First-principles data

r2SCAN run on Y4Si5Ge3 [C2], on the lattice of Y4Sn3Si5 finished: mean distance to the nearest neighbour = 2.673 Å, mean distance from the Ge site to its 3 nearest neighbours = 2.663 Å
r2SCAN run on AlB2-type TaB2 [P6/mmm], +3.6% uniaxial strain along [11-20], other dimensions held finished: mean distance to the nearest neighbour = 1.996 Å, shortest distance from Ta to its first shell of neighbours = 2.439 Å, longest distance from Ta to its first shell of neighbours = 2.469 Å
r2SCAN run on Ba2InTe4 [P21/m], +3% biaxial strain in the (001) plane, other dimensions held finished: mean distance to the nearest neighbour = 3.024 Å, shortest distance from Ba to its first shell of neighbours = 3.565 Å, longest distance from Ba to its first shell of neighbours = 4.345 Å
HSE06 run on Ba2Y2O4IBr [#99], fixed Sr2Y2O4IBr cell finished: mean distance to the nearest neighbour = 2.536 Å, mean distance from the Ba site to its 4 nearest neighbours = 2.507 Å
HSE06 run on Cs2SeS2 [#36], uniaxial strain ∥ [001]: -3%, transverse dimensions constant finished: mean distance to the nearest neighbour = 2.741 Å, shortest distance from S to its first shell of neighbours = 2.214 Å, longest distance from S to its first shell of neighbours = 2.214 Å
r2SCAN run on Hf4CN3 [#15], applied [010]–[100] shear of +3% finished: mean distance to the nearest neighbour = 2.244 Å, shortest distance from N to its first shell of neighbours = 2.246 Å, longest distance from N to its first shell of neighbours = 2.323 Å
r2SCAN run on Mn2Rh3Ge [#194], fixed Mn2Co3Ge cell finished: mean distance to the nearest neighbour = 2.495 Å, mean distance from the Rh site to its 12 nearest neighbours = 2.591 Å
r²SCAN+rVV10 run on α-germanium(II) sulfide, applied [100]–[010] shear of +1.8% finished: mean distance to the nearest neighbour = 2.422 Å, shortest distance from S to its first shell of neighbours = 2.422 Å, longest distance from S to its first shell of neighbours = 2.435 Å
r2SCAN run on NiCuO6 [#148], fixed NiCuF6 cell finished: mean distance to the nearest neighbour = 1.880 Å, mean distance from the O site to its 2 nearest neighbours = 1.910 Å
r²SCAN+D3(BJ) run on Hf5S2Se6Te2 [P3m1], +2.4% biaxial strain in the (0001) plane, other dimensions held finished: mean distance to the nearest neighbour = 2.677 Å, shortest distance from Te to its first shell of neighbours = 2.880 Å, longest distance from Te to its first shell of neighbours = 2.890 Å
r2SCAN run on LaNiRuGe2 [#129], fixed LaNiRuSn2 cell finished: mean distance to the nearest neighbour = 2.702 Å, mean distance from the Ge site to its first shell of neighbours = 2.568 Å
r2SCAN run on ZnSiO3 (zinc metasilicate) [#62], fixed ZnGeO3 cell finished: mean distance to the nearest neighbour = 1.893 Å, mean distance from the Si site to its 6 nearest neighbours = 1.872 Å